Simulation summary

r2SCAN gives TaFeAl2 in P3m1 a largest atomic moment of 2.89 μB, a magnetisation of 0.00 T, a size of the spin polarisation at Fermi level of 0.00 % and a lead of parallel spins over the best other order of -70 meV per magnetic atom. HSE06 predicts that AgInCr4S8 in F-43m has a theoretical least direct gap of 1.36 eV. PBEsol+DMFT at 600 K with a fixed double counting, paramagnetic predicts that TbMo2Fe10 in Immm (double counting: fixed, kelvin: 600) (remark: 4f levels left out; 4f moments left out) has a paramagnet's gap by DMFT of 0.0 eV, a mass enhancement by DMFT of 2.50, an electronic heat capacity coefficient γ by DMFT, per formula unit of 157.8 mJ/(mol K²), a paramagnet's largest lasting local moment along one axis by DMFT of 1.40 μB and a largest instantaneous local moment along one axis by DMFT of 2.24 μB. r2SCAN gives Al1 Ca1 I1 O6 in #149 a bulk modulus of 116 GPa. PBEsol predicts that Ba1 Co3 N2 in #164 has an energy of formation of -0.1 eV per atom. PBEsol gives BaRhO3 in Pnma a net moment of 0.0 μB per atom. evGW0 gives Ca1 La1 Mg1 O6 Ta1 in #2 a theoretical band gap of 7.3 eV. r2SCAN predicts that ZnAuF3 in P21/m has an energy of formation of -1.8 eV per atom. r2SCAN+U predicts that Ni2 O5 P1 in #141 has a net moment of 0.4 μB per atom. r2SCAN predicts that Lu1 O6 Sc3 in #146 has a density of 5.44 g/cm³, an energy above competing phases of 11 meV/atom and a cohesive energy of 7.19 eV/atom. r2SCAN predicts that Ag4 Cd1 Fe2 O8 Sn1 in #12 has a net moment of 0.0 μB per atom. r2SCAN gives tungsten trioxide (WO3) in #26 (no spin) a theoretical band gap of 1.9 eV. In experiments on WO3 (γ, monoclinic I), the band gap is 2.6 eV (298 K).